Computed values

Q: What does transition-state theory on r²SCAN+rVV10 with PBEsol's prefactor give for isolated Pt(ads) at step B (triangular microfacet) of Ru(0001) (remark: this method missed its lab check on barriers; the program warned about an electronic state; the slab's magnetism may be an artefact; the prefactor is assumed, and may be tenfold off)?
A: The exchange rate per path for step descent at 25 °C is 0.52 s⁻¹, the exchange rate per path for step descent at 100 °C is 180 s⁻¹, the exchange rate per path for step descent at 250 °C is 130000 s⁻¹ and the exchange rate per path for step descent at 400 °C is 5.3e+06 s⁻¹.

Task: estimate the transition-state theory on r²SCAN+rVV10 result for a single Cr adatom at a densely packed step edge of Ir(100) (remark: this method missed its lab check on barriers; the prefactor is assumed, and may be tenfold off).
Answer: exchange rate per path for step descent at 25 °C 3.8e-14 s⁻¹, exchange rate per path for step descent at 100 °C 6.5e-09 s⁻¹, exchange rate per path for step descent at 250 °C 0.0061 s⁻¹ and exchange rate per path for step descent at 400 °C 12 s⁻¹

Q: What does transition-state theory on r²SCAN+rVV10 give for a single adatom of Zn at a step of type A (square microfacet) on Cu(111) (remark: this method missed its lab check on barriers; the prefactor is assumed, and may be tenfold off)?
A: The exchange rate per path for step descent at 25 °C is 470000 s⁻¹, the exchange rate per path for step descent at 100 °C is 9.7e+06 s⁻¹, the exchange rate per path for step descent at 250 °C is 3e+08 s⁻¹ and the exchange rate per path for step descent at 400 °C is 2e+09 s⁻¹.

Q: What does transition-state theory on RPBE with PBEsol's prefactor give for a single adatom of Ni at a step of type A (square microfacet) on Ti(0001) (remark: the same calculation in r2SCAN+rVV10 missed its lab check on barriers; the prefactor is assumed, and may be tenfold off)?
A: The exchange rate per path for step descent at 25 °C is 1600 s⁻¹, the exchange rate per path for step descent at 100 °C is 120000 s⁻¹, the exchange rate per path for step descent at 250 °C is 1.5e+07 s⁻¹ and the exchange rate per path for step descent at 400 °C is 2.3e+08 s⁻¹.

Q: What does transition-state theory on RPBE give for a single Ir adatom at a B step (with a triangular microfacet) of fcc Co(111) (remark: the same calculation in r2SCAN+rVV10 missed its lab check on barriers; the adatom is metastable, as it's lower once it enters or rearranges the surface; the prefactor is assumed, and may be tenfold off; only a scale, as the barrier is under 3 kT)?
A: The exchange rate per path for step descent at 25 °C is 1.2e+11 s⁻¹, the exchange rate per path for step descent at 100 °C is 2.1e+11 s⁻¹, the exchange rate per path for step descent at 250 °C is 3.9e+11 s⁻¹ and the exchange rate per path for step descent at 400 °C is 5.6e+11 s⁻¹.

Q: What does transition-state theory on PBEsol give for a single Al adatom at a densely packed step edge of Ta(110) (remark: the same calculation in r2SCAN+rVV10 missed its lab check on barriers; the prefactor is assumed, and may be tenfold off)?
A: The exchange rate per path for step descent at 25 °C is 3000 s⁻¹, the exchange rate per path for step descent at 100 °C is 210000 s⁻¹, the exchange rate per path for step descent at 250 °C is 2.7e+07 s⁻¹ and the exchange rate per path for step descent at 400 °C is 3.9e+08 s⁻¹.

Q: What does transition-state theory on r²SCAN+rVV10 give for a single adatom of Hf at a step of type A (square microfacet) on Re(0001) (remark: this method missed its lab check on barriers; the prefactor is assumed, and may be tenfold off)?
A: The exchange rate per path for step descent at 25 °C is 0.055 s⁻¹, the exchange rate per path for step descent at 100 °C is 27 s⁻¹, the exchange rate per path for step descent at 250 °C is 32000 s⁻¹ and the exchange rate per path for step descent at 400 °C is 1.6e+06 s⁻¹.

Q: What does transition-state theory on RPBE with PBEsol's prefactor give for a single Sn adatom at a densely packed step edge of Nb(110) (remark: the same calculation in r2SCAN+rVV10 missed its lab check on barriers; the slab's magnetism may be an artefact; the prefactor is assumed, and may be tenfold off)?
A: The exchange rate per path for step descent at 25 °C is 780 s⁻¹, the exchange rate per path for step descent at 100 °C is 57000 s⁻¹, the exchange rate per path for step descent at 250 °C is 7.5e+06 s⁻¹ and the exchange rate per path for step descent at 400 °C is 1.1e+08 s⁻¹.

Task: estimate the transition-state theory on PBEsol with r²SCAN+rVV10's prefactor result for isolated Cu(ads) at step B (triangular microfacet) of Zn(0001) (remark: the same calculation in r2SCAN+rVV10 missed its lab check on barriers; the prefactor is assumed, and may be tenfold off; only a scale, as the barrier is under 3 kT).
Answer: exchange rate per path for step descent at 25 °C 7.8e+11 s⁻¹, exchange rate per path for step descent at 100 °C 9.9e+11 s⁻¹, exchange rate per path for step descent at 250 °C 1.3e+12 s⁻¹ and exchange rate per path for step descent at 400 °C 1.5e+12 s⁻¹

Task: estimate the transition-state theory on PBEsol with r²SCAN+rVV10's prefactor result for a single adatom of Mn at a step of type A (square microfacet) on Mg(0001) (remark: the same calculation in r2SCAN+rVV10 missed its lab check on barriers; the adatom is metastable, as it's lower once it enters or rearranges the surface; the prefactor is assumed, and may be tenfold off; only a scale, as the barrier is under 3 kT).
Answer: exchange rate per path for step descent at 25 °C 1e+12 s⁻¹, exchange rate per path for step descent at 100 °C 1.1e+12 s⁻¹, exchange rate per path for step descent at 250 °C 1.1e+12 s⁻¹ and exchange rate per path for step descent at 400 °C 1.2e+12 s⁻¹

Q: What does transition-state theory on r²SCAN+rVV10 give for a single Pd adatom at an A step (with a square microfacet) of Ag(111) (remark: this method missed its lab check on barriers; the prefactor is assumed, and may be tenfold off; only a scale, as the barrier is under 3 kT)?
A: The exchange rate per path for step descent at 400 °C is 1.1e+11 s⁻¹.

Q: What does transition-state theory on r²SCAN+rVV10 give for a single Cr adatom at an A step (with a square microfacet) of Al(111) (remark: this method missed its lab check on barriers; the prefactor is assumed, and may be tenfold off)?
A: The exchange rate per path for step descent at 25 °C is 7.7e+10 s⁻¹.